Computed values

SiMe2(NMe2)2 adsorbed on fluorinated bixbyite Y2O3(111), with 3.1 bridging F per nm², coverage 0.52 per nm², intact | r2SCAN+rVV10 | shortest N-Y bond length between adsorbate and surface: 2.76 angstrom | largest Δd(Si-N) on adsorption: 0.064 angstrom | largest Δd(C-N) on adsorption: 0.034 angstrom